DFT results

the study of a defect (r2SCAN, against HSE06's band edges) predicts that interstitial C in Zr2ON2 (space group C2/m) has an E_f(defect) at E_F = (E_V + E_C)/2 for the most favorable chemical potentials of 1.97 eV and an interstitial formation energy at mid-gap (elemental reference) of 1.97 eV. the study of a defect (r2SCAN, against HSE06's band edges) gives the point defect Cuᵢ in lutetium molybdenum oxide Lu₂Mo₄O₁₅ (space group P2₁/c, No. 14) an E_f(defect) at E_F = (E_V + E_C)/2 for the most favorable chemical potentials of -0.20 eV and an interstitial formation energy at mid-gap (elemental reference) of -0.20 eV. the study of a defect (r2SCAN, against HSE06's band edges) gives the point defect Rh_Si in 2H-SiC an E_f(defect) at E_F = (E_V + E_C)/2 for the most favorable chemical potentials of 5.02 eV. the study of a defect (r2SCAN, against HSE06's band edges) predicts that Al on C's site in C (space group Fd-3m) has an E_f(defect) at E_F = (E_V + E_C)/2 for the most favorable chemical potentials of 6.79 eV. the study of a defect (r2SCAN, against HSE06's band edges) predicts that Sb on Hf's site in Ca2HfO4 (space group Pbam) has an E_f(defect) at E_F = (E_V + E_C)/2 for the most favorable chemical potentials of -0.07 eV. the study of a defect (r2SCAN, against HSE06's band edges) predicts that the point defect Ge_Te in Bi₂TeO₆ (space group Cmce, No. 64) has an E_f(defect) at E_F = (E_V + E_C)/2 for the most favorable chemical potentials of 2.05 eV. the study of a defect (r2SCAN, against HSE06's band edges) predicts that the point defect Nᵢ in wurtzite-stannite HgCu₂GeS₄ has an E_f(defect) at E_F = (E_V + E_C)/2 for the most favorable chemical potentials of 3.45 eV and an interstitial formation energy at mid-gap (elemental reference) of 2.42 eV. the study of a defect (r2SCAN+rVV10, against HSE06's band edges) gives the point defect Cᵢ in intermetallic La₃Cu₃Bi₄ (space group I4̄3d, No. 220) an E_f(defect) at E_F = (E_V + E_C)/2 for the most favorable chemical potentials of 3.79 eV and an interstitial formation energy at mid-gap (elemental reference) of 3.79 eV. the study of a defect (r2SCAN, against HSE06's band edges) gives the point defect Ni_Zn in zinc tin oxide ZnSn₂O₅ (space group Cmcm, No. 63) an E_f(defect) at E_F = (E_V + E_C)/2 for the most favorable chemical potentials of 0.21 eV and a ΔH_f of the defect at E_F = E_VBM + E_g/2 on its energetically preferred site, in its most favorable growth limit of 0.21 eV. the study of a defect (r2SCAN+rVV10, against HSE06's band edges) predicts that the point defect Cuᵢ in CuAg₂PTe₄ (space group I4̄, No. 82) has an E_f(defect) at E_F = (E_V + E_C)/2 for the most favorable chemical potentials of 0.90 eV and an interstitial formation energy at mid-gap (elemental reference) of 0.76 eV. the study of a defect (r2SCAN+rVV10, against HSE06's band edges) gives the point defect K_Ga in GaAgTeS (space group Cc, No. 9) an E_f(defect) at E_F = (E_V + E_C)/2 for the most favorable chemical potentials of 3.02 eV. the study of a defect (r2SCAN, against HSE06's band edges, with one trapped carrier's self-interaction removed) gives the point defect Na_Mg in ordered Mg₀.₅Cd₀.₅S (space group P4̄m2, No. 115) an E_f(defect) at E_F = (E_V + E_C)/2 for the most favorable chemical potentials of 0.60 eV. the study of a defect (r2SCAN, against HSE06's band edges, with one trapped carrier's self-interaction removed) predicts that the point defect Alᵢ in triclinic W₂La₂O₉ has an E_f(defect) at E_F = (E_V + E_C)/2 for the most favorable chemical potentials of -2.03 eV and an interstitial formation energy at mid-gap (elemental reference) of -5.35 eV. the study of a defect (r2SCAN, against HSE06's band edges) predicts that the point defect Hᵢ in Gd2S3-type Y₂O₃ has an E_f(defect) at E_F = (E_V + E_C)/2 for the most favorable chemical potentials of 0.40 eV. the study of a defect (r2SCAN, against HSE06's band edges, with one trapped carrier's self-interaction removed) gives the point defect Liᵢ in strontium hafnium oxide Sr₄HfO₆ (space group R3̄c, No. 167) an E_f(defect) at E_F = (E_V + E_C)/2 for the most favorable chemical potentials of 0.17 eV and an interstitial formation energy at mid-gap (elemental reference) of 0.17 eV. the study of a defect (r2SCAN, against HSE06's band edges) predicts that the point defect Znᵢ in Cu₃Ag₃P₂S₈ (space group P1, No. 1) has an E_f(defect) at E_F = (E_V + E_C)/2 for the most favorable chemical potentials of 3.11 eV and an interstitial formation energy at mid-gap (elemental reference) of 1.64 eV. the study of a defect (r2SCAN+rVV10, against HSE06's band edges) gives the point defect Beᵢ in In₄CdAs₄Se (space group R3m, No. 160) an E_f(defect) at E_F = (E_V + E_C)/2 for the most favorable chemical potentials of 1.23 eV and an interstitial formation energy at mid-gap (elemental reference) of 0.79 eV. the study of a defect (r2SCAN+rVV10, against HSE06's band edges, with one trapped carrier's self-interaction removed) predicts that Cu on Cd's site in MgCdSe2 (space group P-4m2) has an E_f(defect) at E_F = (E_V + E_C)/2 for the most favorable chemical potentials of 0.34 eV. the study of a defect (r2SCAN, against HSE06's band edges) predicts that interstitial F in Be2Sn2AsP3 (space group C2) has an E_f(defect) at E_F = (E_V + E_C)/2 for the most favorable chemical potentials of 2.70 eV and an interstitial formation energy at mid-gap (elemental reference) of -2.20 eV. the study of a defect (r2SCAN, against HSE06's band edges, with one trapped carrier's self-interaction removed) gives the point defect Cu_Cd in cadmium beryllium selenide CdBe₂Se₃ (space group Fdd2, No. 43) an E_f(defect) at E_F = (E_V + E_C)/2 for the most favorable chemical potentials of -0.33 eV and a ΔH_f of the defect at E_F = E_VBM + E_g/2 on its energetically preferred site, in its most favorable growth limit of -0.33 eV. the study of a defect (r2SCAN, against HSE06's band edges) predicts that Pb on As's site in Ga7AlAs8 (space group F-43m) has an E_f(defect) at E_F = (E_V + E_C)/2 for the most favorable chemical potentials of 1.45 eV and a ΔH_f of the defect at E_F = E_VBM + E_g/2 on its energetically preferred site, in its most favorable growth limit of 1.45 eV. the study of a defect (r2SCAN, against HSE06's band edges) gives the point defect Si_S in magnesium beryllium sulfide MgBe₂S₃ (space group Cc, No. 9) an E_f(defect) at E_F = (E_V + E_C)/2 for the most favorable chemical potentials of 2.93 eV. the study of a defect (r2SCAN+rVV10, against HSE06's band edges) gives the point defect As_Se in GeSe₂ (space group Fdd2, No. 43) an E_f(defect) at E_F = (E_V + E_C)/2 for the most favorable chemical potentials of 0.96 eV. the study of a defect (r2SCAN, against HSE06's band edges) gives the point defect Ta_Mg in ordered Mg₀.₇₅Cd₀.₂₅S (space group P4̄3m, No. 215) an E_f(defect) at E_F = (E_V + E_C)/2 for the most favorable chemical potentials of 2.09 eV.